Calculated properties

## amorphous form of In<sub>2</sub>O<sub>3</sub>, O atom (bonded to 4 In; 3.50 Å from the defect) at an O vacancy with one H 3.8 Å away (charge -1; as H on metal; the missing O was bonded to 3 In; the metals nearest to the vacant site are In at 1.8 Å, In at 1.9 Å, In at 2.2 Å, In at 3.5 Å and In at 3.5 Å)
LAK on r2SCAN geometries results
remark: such values missed their lab check; a learned potential made the glass; it may ionize in a larger cell; metals trap two of the electrons, and in HSE06 such forms are almost never as stable as charge +1
¹⁷O NMR quadrupolar coupling parameter C_Q: -1.91 MHz

## bare Ag(111), ordered monolayer of the amine C18H39N (R-NH2 → RNH2*, R = octadecyl), 4.63 molecules per nm², 1 per cell
optB88-vdW on rev-vdW-DF2 geometries results
remark: not checked against measurements
ΔE<sub>rxn</sub> per molecule (vs uncoated surface + gas, negative if favourable): -2.54 eV

## amorphous In-Ga-Zn oxide (In:Ga:Zn = 1:3:2), O atom (bonded to 2 Ga and 1 Zn; 2.88 Å from the defect) at interstitial H (charge -1; as a hydroxyl; nearest metals Ga at 2.3 Å, Zn at 2.5 Å, Zn at 3.0 Å, In at 3.2 Å and Zn at 3.4 Å)
r2SCAN results
remark: not checked against measurements; a learned potential made the glass; metals trap two of the electrons, and in HSE06 such forms are almost never as stable as charge +1; without the cell's charged background, about 0.2 eV higher per unit of positive charge; with the core hole its sign may differ
O 1s XPS binding energy shift (initial-state approximation) referenced to the mean of all O sites in the defect-free film: 0.40 eV
initial-state O 1s core-level binding energy shift relative to the same atom in the defect-free structure: -0.04 eV

## amorphous Ga-Zn-O with Ga:Zn = 1:2, O atom (bonded to 2 Ga and 2 Zn; 3.92 Å from the defect) at an O vacancy holding one H (charge -1; as H on metal; the missing O was bonded to 4 Zn; nearest metals Zn at 1.7 Å, Zn at 2.0 Å, Zn at 2.3 Å, Zn at 2.7 Å and Zn at 3.3 Å)
HSE06 on r2SCAN geometries results
remark: such values missed their lab check; a learned potential made the glass; it may ionize in a larger cell; metals trap two of the electrons, and in HSE06 such forms are almost never as stable as charge +1; includes a lasting rearrangement of the glass
¹⁷O NMR quadrupolar coupling parameter C_Q: -3.24 MHz

## beta-Ga2O3 (C2/m), Be on Ga's site next to interstitial Li, charge +1, spin 1/2, on the Ga site with 4 O at a mean 1.84 Å, about Cs symmetry, nucleus: O with 4 Ga at 1.89 to 2.11 Å, 2.63 Å from the atom with the most spin, mean of 2 alike
PBEsol on HSE06 geometries results
Fermi contact hyperfine coupling a<sub>iso</sub> of ¹⁷O: -2.96 MHz
¹⁷O dipolar hyperfine coupling T (A∥ = a<sub>iso</sub> + 2T): -8.22 MHz
¹⁷O nuclear quadrupole coupling e²Qq/h: -2.20 MHz
net unpaired spin inside the atomic Voronoi polyhedron: 0.048 electrons

## monoclinic ZrO2 (P21/c), Ge on Zr's site next to Ti on Zr's site, charge +1, spin 1/2, about C1 symmetry
DD-PBE0 on HSE06 geometries results
remark: a lower, rearranged state exists
net spin magnetization summed over all Ge sites: -0.01 electrons
net spin magnetization summed over all O sites: 1.05 electrons
net spin magnetization summed over all Ti sites: -0.03 electrons
net spin magnetization summed over all Zr sites: -0.01 electrons

## MoP (molybdenum phosphide) (P-6m2, No. 187), Li diffusion by exchange with a vacancy, replacing molybdenum, with a molybdenum-site vacancy as its partner
PBEsol on r2SCAN geometries results
remark: not checked against measurements; a structure wasn't relaxed in its final electronic state
E<sub>b</sub>(solute–vacancy), with E<sub>b</sub> > 0 for attraction: 0.10 eV

## a single Zn adatom at a B step (with a triangular microfacet) of Rh(111)
transition-state theory on r2SCAN+rVV10 with PBEsol's prefactor results
remark: this method missed its lab check on barriers; the slab's magnetism may be an artefact
periphery-diffusion hopping rate per path along the foot of the step at 25 °C: 4.1e+06 s⁻¹
periphery-diffusion hopping rate per path along the foot of the step at 100 °C: 5.8e+07 s⁻¹
periphery-diffusion hopping rate per path along the foot of the step at 250 °C: 1.2e+09 s⁻¹
periphery-diffusion hopping rate per path along the foot of the step at 400 °C: 6.2e+09 s⁻¹

## rutile TiO2 (P42/mnm), Ir on Ti's site, charge +3, spin 1, about D2h symmetry, nucleus: O with 3 Ti at 1.94 to 2.00 Å, 4.56 Å from the atom with the most spin, mean of 8 alike
HSE06 results
remark: the ground state is unsure; the sign means little, as η is near 1
¹⁷O nuclear quadrupole coupling e²Qq/h: -1.42 MHz
electric field gradient asymmetry parameter: 0.96

## the aqueous cleavage of the Ge-Si bond of GeH(SiH3)2-SiH3 (a cluster model of SiGe) by NH2O⁻, 3 further explicit waters, etchant at 1 mol/L, direct path with no adduct
PBE0-D3(BJ)/SMD//B3LYP-D4 results
remark: this method missed its lab check; the change with temperature is unreliable; ωB97M-V's barriers for Ge and SiGe are far above those from measured etch rates
base-10 logarithm of the per-bond Eyring rate in s⁻¹ at 80 °C and an etchant concentration of 1 mol L⁻¹: -9.5

## elementary step Ta(CH<sub>3</sub>O)<sub>4</sub>(NH)* → Ta(CH<sub>3</sub>O)<sub>4</sub>N* + H* on the N-terminated (10-11) surface of ε-phase TaN
harmonic transition-state theory on rev-vdW-DF2 results
remark: this method missed its lab check on barriers
lg(k<sub>fwd</sub>/s⁻¹) at 200 °C: 5.1
lg(k<sub>fwd</sub>/s⁻¹) at 300 °C: 6.6
lg(k<sub>fwd</sub>/s⁻¹) at 400 °C: 7.6
log10 of the reverse reaction rate per site in s⁻¹ at unit coverages and 300 °C: -2.1

## (001) silicon with HfO<sub>2</sub> over an interlayer of SiO<sub>2</sub>, O atom (bonded to 3 Hf at 2.04 to 2.16 Å; 2.2 Å from the defect's centre; 4.5 Å into the amorphous HfO2 from the SiO2/HfO2 interface nearest the channel's lower face) at an O vacancy (charge 0; 4.5 Å into the amorphous HfO2 from the SiO2/HfO2 interface nearest the channel's upper face) in a stack
PBEsol ΔSCF on HSE06 geometries results
remark: atoms' shifts narrowly missed their lab check; one small model of the interface; a final state kept from drawing electrons into an empty level; includes this model's interface dipole
O 1s core-level shift (CLS) referenced to the mean binding energy within the a-SiO<sub>2</sub> on the channel's upper side in the absence of the defect: -1.83 eV
ground-state part of the O 1s core-level binding-energy shift vs. the average line in defect-free a-SiO<sub>2</sub> on the channel's upper face: -0.34 eV
screening contribution to the O 1s CLS vs. the mean line in defect-free amorphous SiO<sub>2</sub> on the upper face of the channel: -1.49 eV

## bare Ta(110) surface, surface Ta atom (bonded to 10 Ta, and to F of the adsorbate; 0.1 Å above the adsorbate-free surface's top heavy atom; one of 4 alike) beside reacted XeF2 (split into Xe (with no bond to the surface) and 2 × F (on Ta)), adsorbed at a surface density of 0.81 × 10¹⁴ per cm²
PBEsol ΔSCF on r2SCAN+rVV10 geometries results
remark: its lab check passed, but had no case like this; other products may be lower
Ta 4f7/2 binding energy (referenced to the Fermi level, calibrated to one measured line): 22.17 eV
Ta 4f7/2 chemical shift referenced to the substrate's own Ta 4f7/2 line: 0.61 eV

## N diffusion along the coincidence interface of Ru(0001) with Ta-terminated WC-type TaN(0001), lattices matched 16:13 by surface cells, in-plane rotation 13.9°, TaN lattice strained to fit by 2.2% and 2.2%
r2SCAN results
remark: this method missed its lab check; an idealized interface
segregation energy referenced to the solute's lowest-energy site in bulk Ru (negative values favor segregation): -3.16 eV

## gaseous AlH(NMe2), name: (dimethylamido)hydridoaluminium
G0W0@ωB97X-D3(BJ)//ωB97X-D3(BJ) results
remark: not checked against measurements
electron binding energy of occupied level 1, numbered downward from the highest with degenerate levels taken together: 7.9 eV
electron binding energy of occupied level 2, numbered downward from the highest with degenerate levels taken together: 8.8 eV
electron binding energy of occupied level 3, numbered downward from the highest with degenerate levels taken together: 11.3 eV
electron binding energy of occupied level 4, numbered downward from the highest with degenerate levels taken together: 11.7 eV
electron binding energy of occupied level 5, numbered downward from the highest with degenerate levels taken together: 12.9 eV
electron binding energy of occupied level 6, numbered downward from the highest with degenerate levels taken together: 13.1 eV

## perovskite BaZrO<sub>3</sub> supercell of 8 formula units with 2 Zr replaced by Y and 1 O removed, lowest-energy configuration found, zero stress, Pmm2, pseudocubic axes a ≤ b ≤ c
PBEsol results
remark: not checked against measurements
cell parameter a: 4.181 Å
cell parameter along the b axis: 4.209 Å
c-axis lattice constant: 4.232 Å
V/f.u.: 74.48 Å3
mean octahedron–anion–octahedron bond angle: 167.7 °

## amorphous In-Ga-Zn oxide (In:Ga:Zn = 3:1:2), O atom (bonded to 2 In and 1 Ga; to 2 In, 1 Ga and 1 Zn without the defect; 2.37 Å from the defect) at an O vacancy (charge +2; the missing O was bonded to 2 In and 1 Zn; nearest metals Zn at 2.2 Å, In at 2.3 Å, In at 2.4 Å, Zn at 2.7 Å and In at 3.0 Å)
LAK on r2SCAN geometries results
remark: such values missed their lab check; a learned potential made the glass; includes a lasting rearrangement of the glass
¹⁷O NMR quadrupolar coupling parameter C_Q: 6.24 MHz

## zinc blende gallium arsenide (F-43m, No. 216), Ga monovacancy paired with antisite As on the Ga sublattice, total magnetization (μB): 0 for q = -1, 1 for q = -2
HISS results
remark: such barriers missed their lab check, and real ones can be far lower
E<sub>b</sub>,n (classical, CC diagram, q = -1 before capture): 0.01 eV
Marcus barrier for electron capture in charge state -1: 0.01 eV
Marcus barrier height for hole trapping at the defect with charge -2: 2.15 eV

## CCCHCCF<sub>2</sub>* → CCCHCCF* + F* on θ-CuAl<sub>2</sub>(101) (Al/Cu-terminated)
rev-vdW-DF2 results
remark: this method missed its lab check; the saddle has no imaginary mode on a rigid slab
forward activation barrier from the adsorbed reactant: 0.57 eV

## single Ti atom inserted into an amorphous SiCN:H network with 39 at.% H, charge state +3, averaged over the lowest-energy site in each cell
r2SCAN results
remark: the glass is a bond-switching model
Bader effective charge of Ti, positive for electron loss: 1.79 e
total spin moment of the cell: 1 Bohr magnetons

## amorphous Ga-Zn-O with Ga:Zn = 5:1, O atom (neighbours Ga at 1.81 Å (which has 4 O), Ga at 1.96 Å (5 O), Ga at 2.00 Å (5 O)), defect-free quenched configuration #6
r2SCAN results
remark: not checked against measurements; a learned potential made the glass
O 1s XPS binding energy shift (initial-state approximation) referenced to the mean of all O sites in the defect-free film: 0.01 eV

## germanium-I, F interstitial defect paired with a monovacancy, at the measured lattice, charge -1, spin 1, about Cs symmetry, nucleus: Ge with 4 Ge at 2.45 to 2.48 Å, 6.68 Å from the atom with the most spin, mean of 2 alike
HSE06 results
remark: the ground state is unsure; probably depends on the cell's size; the isotropic part lacks core polarization
isotropic component of the germanium-73 hyperfine tensor: -7.82 MHz
anisotropic ⁷³Ge hyperfine coupling constant b (A∥ = a + 2b): -0.55 MHz

## initially bare 4H-SiC(11-20), after adsorbing 1.9 F per nm², 1.07 nm² cell
HSE06//r2SCAN+rVV10 results
remark: r2SCAN+rVV10 missed its lab check on level shifts
modification-induced vacuum level shift, measured against the potential deep inside the slab: 0.28 eV

## C (Fd-3m), Mg on C's site next to O on C's site, in its lowest form at each charge
HSE06 results
lowest principal value of the defect elastic dipole, q = -1, Fermi energy at the valence-band maximum (expansion positive): 23.8 eV
median eigenvalue of P<sub>ij</sub> for q = -1 and E<sub>F</sub> = E<sub>v</sub> (positive = lattice expansion): 30.6 eV
highest principal component of the elastic dipole tensor, P<sub>max</sub> (charge state -1, Fermi level at the valence band maximum, positive for expansion of the host): 53.0 eV

## clean iridium (111) surface, ordered monolayer of the amine C8H19N (R-NH2 → RNH2*, R = octyl), 3.93 molecules per square nanometre, with 1 in the computational cell
rev-vdW-DF2 results
remark: this kind of calculation missed its lab check; such tilts were far too large
chain tilt angle from the surface normal: 48 °

## 6-atom Re cluster on CH<sub>3</sub>-terminated Si(111), with one CH<sub>3</sub> per top-layer Si atom, most stable cluster geometry obtained, surface reaction not included
rev-vdW-DF2 results
remark: the same calculation in r2SCAN+rVV10 missed its lab check
energy per metal atom referenced to the bulk phase of the metal: 3.50 eV
cluster binding energy per atom with respect to atoms in vacuum (> 0 if bound): 4.58 eV

## TS1 (aqueous Si–N cleavage by OH⁻, SiF<sub>3</sub>-NHBH<sub>2</sub> cluster model of SiBN), 3 further explicit waters, etchant at 1 mol/L, associative path; at this point: Si-O forms and H transfer
ωB97M-V/SMD//B3LYP-D4 results
Si-N Wiberg bond order (bond to the leaving group): 0.78
partial charge on the central Si from IAO population analysis: 2.07 e
leaving N atom charge (IAO): -1.02 e
Wiberg bond index of the forming Si–O bond: 0.08

## single silver adatom at an A-type step, with its square microfacet, on Zn(0001)
RPBE results
remark: the same calculation in r2SCAN+rVV10 missed its lab check on barriers
E<sub>a</sub> for hopping on the upper terrace: 0.030 eV
diffusion barrier for hopping along the lower step edge: 0.212 eV
step-descent barrier by hopping, from the upper step edge: 0.001 eV
Ehrlich–Schwoebel barrier for hopping (step-descent saddle energy minus terrace saddle energy): -0.110 eV
energy barrier for an adatom at the upper step edge to descend by exchange with a step-edge atom: 0.020 eV
step-edge (Ehrlich–Schwoebel) barrier for interlayer exchange, descent saddle minus terrace saddle: -0.092 eV

## reaction HfF* → Hf* + F* on Si-terminated HfSi(210) (axes b < c < a)
harmonic transition-state theory on RPBE//rev-vdW-DF2 results
lg(k<sub>fwd</sub>/s⁻¹) at 200 °C: -5.0
lg(k<sub>fwd</sub>/s⁻¹) at 300 °C: -2.0
lg(k<sub>fwd</sub>/s⁻¹) at 400 °C: 0.1
log10 of the reverse reaction rate per site in s⁻¹ at unit coverages and 300 °C: 7.9

## an extra Mn atom in hydrogenated amorphous silicon carbonitride (SiCN:H) with 39% H, Fermi level at mid-gap
HSE06 on r2SCAN geometries results
remark: not checked against measurements; the glass is a bond-switching model; no lower charge was tried
lowest-energy charge state: 0.00 e

## bare W(110) surface, Cl atom (in Cl2Ti; bonded to Ti, and to W of the surface; one of 2 alike) of the adsorbed product of the step TiCl3* → TiCl2* + Cl* (earlier: TiCl4 dissociates at its bond to Cl), adsorbed at a surface density of 0.88 × 10¹⁴ per cm²
RPBE ΔSCF on r2SCAN+rVV10 geometries results
remark: its lab check passed, but had no case like this; the product may have lower forms
Cl 2p3/2 binding energy (referenced to the Fermi level, calibrated to one measured line): 198.94 eV

## Ag diffusing along the Σ11 (113)[1-10] STGB of fcc Cu
PBEsol results
remark: the same calculation in r2SCAN missed its lab check
segregation energy referenced to the solute's lowest-energy site in bulk Cu (negative values favor segregation): -0.24 eV